Compound	Symmetry	System	Theory	Remark	Result
α-quartz SiO2	-	silicon-site gallium neighboring hydrogen in an interstitial position (Ga_Si–H_i), net magnetization 0 μB (q = 0), 1 μB (q = -1)	HSE06 hybrid DFT	it has rearranged away from the named sites; one charge is never the lowest (negative U)	mass-weighted atomic displacement between the relaxed 0 and -1 charge states 8.75 amu^½ Å; max. atomic displacement, 0/-1 0.87 Å
HfO2	#29	vacant oxygen site (Va_O), 4-fold Hf-coordinated O site, mean distance 2.18 Å, total magnetic moment 0 μB for q = +2 and 1 μB for q = +1, metastable configuration for q = +1	HSE06 hybrid DFT	-	mass-weighted atomic displacement between the relaxed +2 and +1 charge states 5.38 amu^½ Å; max. atomic displacement, +2/+1 0.30 Å
beta-Si3N4	-	antisite nitrogen on the silicon sublattice (N_Si), net magnetization 1 μB (q = -2), 0 μB (q = -3)	DD-r2SCAN	-	mass-weighted atomic displacement between the relaxed -2 and -3 charge states 2.69 amu^½ Å; max. atomic displacement, -2/-3 0.49 Å
4H-SiC	P63mc	interstitial Fe, net spin 3 μB at charge +1 and 2 μB at charge 0, in a metastable form at charge +1	DD-r2SCAN	-	mass-weighted atomic displacement between the relaxed +1 and 0 charge states 0.81 amu^½ Å; max. atomic displacement, +1/0 0.06 Å
c-Si	-	nitrogen–vacancy pair (N_Si–Va_Si), net magnetization 1 μB (q = 0), 0 μB (q = -1)	DD-r2SCAN	the spin is unsure	mass-weighted atomic displacement between the relaxed 0 and -1 charge states 4.03 amu^½ Å; max. atomic displacement, 0/-1 0.41 Å
wurtzite GaN	P63mc	Si on Ga's site next to a vacancy of N, net spin 0 μB at charge +2 and 1 μB at charge +1	HISS	the pair isn't bound at some charges	mass-weighted atomic displacement between the relaxed +2 and +1 charge states 2.60 amu^½ Å; max. atomic displacement, +2/+1 0.15 Å